First-principles data

At the r2SCAN meta-GGA level, P diffusion along the Σ3(111)[1-10] symmetric tilt GB in fcc Rh (remark: this method missed its lab check) shows a relative energy of substitutional P, referenced to the most stable P state there of 0.00 eV, an excess energy of the P_Rh–V_Rh defect complex over the most favorable P state there of 1.14 eV and an energy of the P interstitial/interstitialcy relative to the lowest-energy P configuration there of 1.09 eV.
According to r2SCAN meta-GGA, P diffusing along the (11-24)[1-100] STGB of hcp Ru (remark: this method missed its lab check) has a relative energy of substitutional P, referenced to the most stable P state there of 0.32 eV, an excess energy of the P_Ru–V_Ru defect complex over the most favorable P state there of 1.64 eV and an energy of the P interstitial/interstitialcy relative to the lowest-energy P configuration there of 0.00 eV.